Simulation summary

Formula  System  Functional  Remark  Result
one H2O molecule on free-standing graphene with a divacancy  -  HSE06-D3(BJ) on r²SCAN+rVV10 geometries  r2SCAN+rVV10 missed its lab check on the few such cases measured; the molecule can also react with the sheet  physisorption energy E_phys (negative if exothermic) -0.140 eV
H-covered GaN(0001) surface with (2×2) periodicity and N adatoms  reaction InCH3(g) → InCH3* (adsorption of a growth species), in-plane supercell area 1.05 nm²  ωB97M-V//r²SCAN+rVV10  not checked against measurements; a bond of the slab itself opens  ΔE_ads (negative when energetically favorable) -1.97 eV
BH₃ on clean W(110)  coverage 0.88 × 10¹⁴ cm⁻², molecular state  rev-vdW-DF2  the same calculation in r2SCAN+rVV10 missed its lab check  adsorption energy per half B₂H₆ molecule consumed, free B₂H₆ as reference -2.14 eV
one H2 molecule on free-standing monolayer h-BN with a four-atom hole (one N and its three neighbours) whose 6 rim atoms each carry one H  -  HSE06-D3(BJ) on r²SCAN+rVV10 geometries  r2SCAN+rVV10 missed its lab check on the few such cases measured  physisorption energy E_phys (negative if exothermic) -0.086 eV
P adsorbed on Cu(111)  P areal density 2.0 nm⁻², minimum-energy site  RPBE on rescaled rev-vdW-DF2 geometries  the same calculation in rev-vdW-DF2 missed its lab check on pure metals  adsorption energy of P relative to gas-phase PH₃ − 3/2 H₂ (negative = exothermic) 0.00 eV
defect-free freestanding 1H-TaS₂ monolayer with one He atom on it  -  RPBE-D3(0) on rev-vdW-DF2 geometries  r2SCAN+rVV10 missed its lab check on the few such cases measured  physisorption energy E_phys (negative if exothermic) -0.030 eV; energy in the potential well inside the pore with respect to the isolated gas species 2.59 eV
H/NiSi(010) (Ni–Si-terminated surface)  axes b < a < c, 1.7 H atoms/nm², most stable site  r²SCAN+rVV10 on rescaled rev-vdW-DF2 geometries  the same calculation in rev-vdW-DF2 missed its lab check on pure metals  adsorption energy of H relative to ½ H₂(g) (negative = exothermic) -0.52 eV
atomic O on the Si-terminated tetragonal MoSi2(112) surface  O areal density 1.2 nm⁻², minimum-energy site  BEEF-vdW on rescaled rev-vdW-DF2 geometries  the same calculation in rev-vdW-DF2 missed its lab check on pure metals  O adsorption energy E_ads referenced to gas-phase H₂O minus H₂ (negative values are exothermic) -0.84 eV
one Ne atom on free-standing pristine graphene  -  HSE06-D3(BJ) on r²SCAN+rVV10 geometries  r2SCAN+rVV10 missed its lab check on the few such cases measured  physisorption energy E_phys (negative if exothermic) -0.030 eV
GaSb(110) clean surface  reaction GaCH3(g) → GaCH3* (adsorption of a growth species), in-plane supercell area 1.58 nm²  r²SCAN+rVV10  not checked against measurements  ΔE_ads (negative when energetically favorable) -1.84 eV
C_ad on Mo₃Si(110) (Si termination)  C areal density 1.5 nm⁻², minimum-energy site  BEEF-vdW on rescaled rev-vdW-DF2 geometries  the same calculation in rev-vdW-DF2 missed its lab check on pure metals  C adatom binding energy (gas reference: CH₄ − 2 H₂, exothermic negative) 2.48 eV
H-covered (0001) surface of AlN  reaction GaCl(g) → GaCl* (adsorption of a growth species), H on 3 of every 4 surface atoms, 1.00 nm² slab cell  HSE06-D3(BJ)//r²SCAN+rVV10  not checked against measurements; includes a rearrangement of the surface; other bonds change too  ΔE_ads (negative when energetically favorable) -2.80 eV